Calculated properties

a-SrTiO3, reaction Ti-O + NH3 → Ti-NH2 + H-O of one molecule with one Ti-O bond, at one 1.98 Å bond picked for a low transition state and for a low product, with the attacked Ti bonded to 5 O, and the leaving O to 3 Ti and 1 Sr at angles of 96°, 107° and 156° to the bond / transition-state theory on r2SCAN+rVV10 (remark: not checked against measurements; a learned potential made the glass; other bonds change too; may be several orders of magnitude too high; the search is unsure in glasses with a metal; the attacked bond doesn't fully break; no tunnelling or back reaction) / common logarithm of the rate constant in s⁻¹ at T = 25 °C, given a molecule neighboring the bond 12.2 / log10 of the number of reactions per bond per second at 25 °C when equilibrated with the gas at 1 bar 2.8
cubic Zn7MgSe8 (F-43m, no. 216), nitrogen substitutional on selenium (N_Se), site 16e of an ordered alloy, neighbours 3×Zn and 1×Mg, ⟨d⟩ = 2.47 Å, most favourable growth regime, elemental-referenced chemical potentials of -1.03 eV (N) and -1.7 eV (Se) / r2SCAN with HSE06 band edges (remark: not checked against measurements) / defect formation energy ΔHD,q (q = +1, EF = EV) 3.04 eV / defect formation energy ΔHD,q (q = 0, EF = EV) 2.73 eV / defect formation energy ΔHD,q (q = -1, EF = EV) 2.90 eV / defect formation energy at mid-gap 1.65 eV
monoclinic (P21/c) HfO2 with Ho on 12.5% of the cation sites and compensating vacancies on 3.12% of the O sites, stress-free, one quasi-random Hf28Ho4O62 cell / r²SCAN (remark: not checked against measurements) / pseudocubic lattice parameter, shortest axis 5.161 Å / intermediate pseudo-cubic cell parameter 5.203 Å / long-axis lattice parameter of the pseudocubic cell 5.322 Å
a 6-layer stack of WSe2 in AbA BcB CaC AbA CaC AbA stacking, sites lettered from the bottom, anions in capitals / r2SCAN+rVV10 (remark: not checked against measurements) / Eb per interface 21.92 meV Å⁻²
zinc-blende SiGe, palladium substitutional on silicon (Pd_Si), an ordered alloy, charge -1, spin 1/2, about C1 symmetry, nucleus: Si with 4 Ge at 2.40 to 2.41 Å, 3.79 Å from the atom with the most spin / DD-PBE0 on HSE06 geometries (remark: not the lowest state that a search found; the ground state is unsure; sensitive to the k-mesh) / site spin magnetisation (Voronoi-cell integration) 0.046 electrons
an O vacancy holding one H in amorphous In-Si-Zn oxide (In:Si:Zn = 3:1:2) / HISS (remark: a learned potential made the glass; not checked against measurements) / standard deviation over sites of the reaction energy per H for filling the vacancy from H2 gas, charge state 0 empty and +1 filled, Fermi level at the CBM 0.63 eV / standard deviation over sites of the reaction energy per H for filling the vacancy from H2 gas, charge state +2 empty and +1 filled, Fermi level at the CBM 0.40 eV
rutile TiO2 (P4_2/mnm, no. 136), manganese substitutional on titanium (Mn_Ti), total magnetic moment 3 μB for q = 0 and 4 μB for q = -1 / DD-r2SCAN (remark: depends on the cell's size; such values missed their lab check) / relaxation energy in charge state 0, from the equilibrium geometry of charge state -1 1.07 eV / Huang–Rhys S of the final charge state 0 after a vertical transition at the geometry of charge state -1 32 / ħΩ (charge 0, 0/-1 configuration coordinate) 28 meV / relaxation energy in charge state -1, from the equilibrium geometry of charge state 0 1.04 eV / Huang–Rhys S of the final charge state -1 after a vertical transition at the geometry of charge state 0 31 / ħΩ (charge -1, 0/-1 configuration coordinate) 28 meV
a-Y2O3, one N2 molecule, at one cell's bottleneck, in a ring of 4 Y and 4 O atoms, centred 1.33 Å from the nearest atom of the undisturbed glass, closest contact N to O 2.00 Å / r2SCAN+rVV10 (remark: not checked against measurements; a learned potential made the glass; bonds of the glass change; the gas is partly an ion, which semilocal DFT favours; a lower path may be missing) / permeation activation energy EP (maximum along the most favorable pathway through the glass, measured from the free gas) 3.56 eV / change in the permeation barrier due to zero-point motion 0.07 eV
a-In–Ga–Zn–O with cation ratio In:Ga:Zn = 1:4:1, Ga atom (bonded to 5 O at 1.85 to 2.06 Å), defect-free, melt-quenched sample 8 / LAK on r2SCAN geometries (remark: such values missed their lab check; a learned potential made the glass) / ⁷¹Ga C_Q -20.5 MHz
Ti-substituted Pca2₁ HfO2, 12.5% of cation sites, (111) film, 0% biaxial strain, Hf28Ti4O64 SQS cell, homogeneous polarization switching via the tetragonal phase / r2SCAN+rVV10 (remark: this method missed its lab check; the tetragonal structure is distorted; real films switch at far lower fields) / Ec,int from the path's maximum slope, forward direction 11.0 MV/cm / intrinsic coercive field from max. dE/dP along the path, backward switching 15.2 MV/cm
CH3CH(CH3)OH* → CH3CH(CH2)OH* + H* on Mo(110) already carrying 5.3 × 10¹⁴ Br adatoms/cm², surface cell area 1.12 nm² / harmonic transition-state theory on r2SCAN+rVV10//rev-vdW-DF2 (remark: the same calculation in rev-vdW-DF2 missed its lab check on clean surfaces' barriers; any barrier to entering the layer is left out; may be too fast, as any rise to the separated fragments isn't counted) / log10 of the reactive uptake coefficient at 300 °C, excluding site blocking by the layer -4.2
reaction Cu(acac)2(g) + 3/2 O2(g) → Cu(s) + 2 CH3C(O)CHO(g) + 2 CH2CO(g) + H2O(g), acac: acetylacetonate / ωB97M(2) with measured sublimation enthalpies (remark: the same calculation in ωB97M-V missed its lab check) / ΔH_rxn(298 K) -1.97 eV
bare Ir(111) surface, ordered monolayer of the sulfonic acid C12H26O3S (R-SO3H → RSO3* + ½ H2, R = dodecyl) / rev-vdW-DF2 (remark: not checked against measurements; a thicker slab probably binds a little more strongly; a small difference, which magnifies errors) / differential reaction energy per molecule from 3.93 to 4.49 molecules/nm² (negative = favorable) -1.6 eV / differential reaction energy per molecule from 4.49 to 5.24 molecules/nm² (negative = favorable) -0.6 eV
cubic diamond (C), complex of oxygen on a lattice site and beryllium on a lattice site (O_C–Be_C), charge +1, spin 1/2, about Cs symmetry, nucleus: C with 4 C at 1.53 to 1.55 Å, 2.42 Å from the atom with the most spin / PBEsol on HSE06 geometries / ¹³C isotropic hyperfine parameter a_iso 10.6 MHz / dipolar ¹³C hyperfine coupling constant T (A∥ = a_iso + 2T) 4.12 MHz / site spin magnetisation (Voronoi-cell integration) 0.029 electrons
Ga-Zn-O in the amorphous phase (Ga:Zn at. ratio 1:5), O atom (bonded to 4 Zn at 1.98 to 2.05 Å), defect-free, melt-quenched sample 3 / r2SCAN with semicore states (remark: such values missed their lab check; a learned potential made the glass) / oxygen-17 quadrupolar coupling C_Q -1.73 MHz
c-Si, chlorine on a lattice site (Cl_Si), charge state +2, 1 unpaired electron, free-carrier scattering neglected / r2SCAN + T-matrix and Boltzmann transport (remark: this method missed its lab check on dopants that give free carriers; leaves out scattering by the defect's spin or reorientation; rough, as an atom is too loosely held to be harmonic; its structure depends on the supercell's size) / critical defect concentration for a 10% drop in κL at 300 K 1.4e+18 cm⁻³ / critical defect concentration for a 50% drop in κL at 300 K 2.6e+19 cm⁻³
(CH3)3CNH2 adsorbed on the MeCp-precovered Ru(0001) surface (1.9 MeCp/nm²), surface cell area 1.59 nm² / optB88-vdW//rev-vdW-DF2 (remark: the same calculation in rev-vdW-DF2 missed its lab check on clean surfaces) / E_ads (negative if bound) -1.24 eV
bare m-ZrO2(-111) surface, C atom (in CH3O; bonded to 3 H and O) of reacted SiMe3(OMe) (split into C3H9Si (on O) and CH3O (on Zr)), θ = 0.75 nm⁻² / r2SCAN ΔSCF on r2SCAN+rVV10 geometries (remark: its lab check passed, but had no case like this; other products may be lower) / BE(C 1s) relative to E_vac of the surface prior to adsorption (single-line experimental calibration) 291.09 eV
InP (F-43m), Si on P's site at the P core of the 90° Shockley partial, Burgers vector 1/6⟨112⟩, line along ⟨110⟩, glide plane (111), core structure: glide set, with the double-period reconstruction, one defect per 16.7 Å of line / dielectric-dependent r2SCAN hybrid on r2SCAN geometries (remark: the same calculation in r2SCAN missed its lab check in Si; includes the potential of a charged line, which depends on the cell) / Eb to the dislocation (q = -1, Eb > 0 attractive) 1.12 eV
β-Si3N4 (P63/m), C on Si's site next to Ti on Si's site, charge +1, spin 1/2, about C1 symmetry, nucleus: Si with 4 N at 1.72 to 1.73 Å, 1.72 Å from the atom with the most spin, the lower in isotropic coupling's size of 2 such / DD-PBE0 on HSE06 geometries / site spin magnetisation (Voronoi-cell integration) 0.011 electrons
alpha-Al2O3, complex of an yttrium substitutional on aluminum and a carbon substitutional on oxygen (Y_Al–C_O), charge -1, spin 1/2, about C1 symmetry, nucleus: Al with 5 O at 1.88 to 2.09 Å and 1 C at 1.96 Å, 1.96 Å from the atom with the most spin / DD-PBE0 on HSE06 geometries (remark: the isotropic part lacks core polarization) / ²⁷Al isotropic hyperfine coupling constant -22.5 MHz / ²⁷Al anisotropic hyperfine constant b (A∥ = a + 2b) 2.29 MHz
perovskite cell of 8 BaZrO3 units with co-substitution of 1 Ba by Na and 1 O by F, lowest-energy configuration found, zero stress, Amm2, pseudocubic axes a ≤ b ≤ c / GGA-PBEsol (remark: the same calculation in r2SCAN+rVV10 missed its lab check; the cell is polar, so this may be a frozen ferroelectric's response; its symmetry isn't settled) / soft phonon frequency for polarization along a 18 cm⁻¹ / soft-mode frequency along the b axis 18 cm⁻¹ / soft-mode wavenumber along c 62 cm⁻¹ / fractional soft-mode contribution to ε_ion along a 0.64 / fractional soft-mode contribution to ε_ion along b 0.64 / Δε_soft/ε_ion along c 0.23
substitutional nitrogen (N_O) near the interface in an amorphous Al2O3-on-InGa3Zn2O8 stack, both layers amorphous, site with 1 Ga, 2 In and 1 Zn neighbors in amorphous InGa3Zn2O8, 6.3 Å away from interface 1 / HSE (remark: one site in one model; the glass itself may hold the carrier; includes a wider rearrangement of the stack; not converged with the cell's size; an unsure charge correction; this method missed its lab check; includes rebonding) / mass-weighted displacement ΔQ between charge states +5 and +3 29.2 amu^½ Å
gaseous YCl2(OMe), name: dichloro(methoxo)yttrium / binary-encounter-Bethe (BEB) theory on G0W0 levels//ωB97X-D3(BJ) (remark: not checked against measurements) / peak total electron-impact ionisation cross-section 16.2 Å² / electron energy at the peak of the ionisation cross section 72 eV